First-principles data

Crystal & Case & Theory & Remark & E(+1/0) − Ev, 1L-WS₂ [eV] \\
\hline
a W vacancy near the interface of amorphous HfO2 on monolayer WS2 & 3.1 Å into the monolayer WS2 from interface 2, at a site bonded to 6 S & r2SCAN+rVV10 & one site in one model; a metastable level in HSE06; the carrier is trapped on other atoms nearby; not converged with the cell's size; the same calculation in HSE06 missed its lab check & 0.16 \\